First-principles data

* Cs5ClBr4 in I4/m, +4.5% shear strain between [100] and [001]: DFT-PBEsol strain energy 0.898 meV per atom, shearing stress 0.141 GPa
* Sc5Al3N8 in Pm, #6, -2.4% biaxial strain in the (001) plane, other dimensions held: PET-OMat-S (machine-learned potential) strain energy 21.13 meV per atom, average in-plane stress (tensile positive) -14.34 GPa
* MgZnO2 in R-3m, #166, +3.6% shear strain between [11-20] and [1-100]: CHGNet 0.3.0 (machine-learned potential) strain energy 2.778 meV per atom, shearing stress 2.405 GPa
* alpha-quartz BeF2, +1.5% biaxial strain in the (0001) plane, other dimensions held: MACE-MPA-0+D3(BJ) (machine-learned potential) strain energy 1.118 meV per atom, average in-plane stress (tensile positive) 1.006 GPa
* Hf2SiN4 in Fd-3m, #227, +2% biaxial strain in the (111) plane: DFT-PBEsol strain energy 12.96 meV per atom, average in-plane stress (tensile positive) 9.065 GPa
* PbSn4Se5 in I4/mmm, #139, +2.4% biaxial strain in the (001) plane, other dimensions held: PET-MAD-S 1.6 (machine-learned potential) strain energy 12.43 meV per atom, average in-plane stress (tensile positive) 2.735 GPa
* HfZr3O8 in P-4m2, -0.8% biaxial strain in the (001) plane: SevenNet-0 (machine-learned potential) strain energy 2.370 meV per atom, average in-plane stress (tensile positive) -4.104 GPa
* cubic CdS in F-43m, #216, -1.5% uniaxial strain along [001]: Stillinger-Weber (force field) strain energy 1.556 meV per atom, σ (uniaxial, tension positive) -1.332 GPa